bromellite (beryllium monoxide) by GGA-PBE -> density 2.956 g/cm³, mean distance to the nearest neighbour 1.657 Å, lattice constant a 2.713 Å, lattice constant c 4.407 Å, mean distance from the O site to its 4 nearest neighbours 1.659 Å; vs expt.: density 3000 kg/m³ (300 K), a = 2.698 Å